{"compound": "C5H9N2O8Tm", "space_group": "C222_1, no. 20", "method": "r2SCAN+rVV10", "remark": "4f levels left out", "theoretical VBM–CBM gap [eV]": 5.04}